First-principles data

- Ni2Ge [P6_3/mmc, no. 194]: DFT-PBE enthalpy of formation -0.28 eV atom⁻¹ [experiment: Ni2Ge (Pnma): formation enthalpy = -111 kJ/mol]
- FeSe [P4/nmm]: PET-OMat-S (machine-learned potential) (remark: doubtful: it includes the strain energy of another functional's geometry) enthalpy of formation -0.27 eV atom⁻¹ [experiment: formation enthalpy = -75.3 kJ/mol, or -0.39 eV/atom (298 K)]
- NiCoSi2 [Pmc2_1, no. 26]: DFT-r2SCAN (remark: doubtful: it includes the strain energy of another functional's geometry) enthalpy of formation -0.46 eV atom⁻¹
- SnGe2Si5 [Amm2]: PET-OMat-S (machine-learned potential) enthalpy of formation 0.08 eV atom⁻¹
- GaScN2 [Pmc2_1, no. 26]: PET-MAD-S 1.6 (machine-learned potential) enthalpy of formation -1.27 eV atom⁻¹
- W4As4I3Br [Pm, no. 6]: PET-OMAD-S (machine-learned potential) (remark: doubtful: it includes the strain energy of another functional's geometry) enthalpy of formation 0.14 eV atom⁻¹
- Ga3AlIn4P8 [P3m1, no. 156]: RPBE (remark: doubtful: it includes the strain energy of another functional's geometry) enthalpy of formation -0.31 eV atom⁻¹
- HfO2 [P42/nmc]: DFT-PBE (remark: doubtful: it includes the strain energy of another functional's geometry) enthalpy of formation -3.51 eV atom⁻¹ [experiment: HfO2 (phase not stated): formation enthalpy = -1145 kJ/mol (298 K)]
- Fe2O3 [R-3c, no. 167]: DFT-PBE enthalpy of formation -1.14 eV atom⁻¹ [experiment: formation enthalpy = -825.5 kJ/mol (298 K)]
- CsPbBrCl2 [Pmn21]: DFT (LDA) enthalpy of formation -1.67 eV atom⁻¹
- MnP-type WP [Pnma]: r²SCAN+rVV10 (remark: doubtful: it includes the strain energy of another functional's geometry) enthalpy of formation -0.40 eV atom⁻¹
- VTiP2Te6 [C2, no. 5], two-dimensional crystal, 1-layer slab: DFT (LDA) (remark: doubtful: it includes the strain energy of another functional's geometry) enthalpy of formation -0.05 eV atom⁻¹
- Ga3As2Sb [I-4m2, no. 119]: MACE-MPA-0 (machine-learned potential) enthalpy of formation -0.27 eV atom⁻¹
- In3AlGa4Sb8 [P3m1, no. 156]: DFT-PBE enthalpy of formation -0.11 eV atom⁻¹
- Mg2ZnSiO5 [Cmme]: DFT-PBE enthalpy of formation -2.44 eV atom⁻¹
- Bi3SbSe3Te3 [Cm, no. 8]: PBE+D3(BJ) enthalpy of formation -0.26 eV atom⁻¹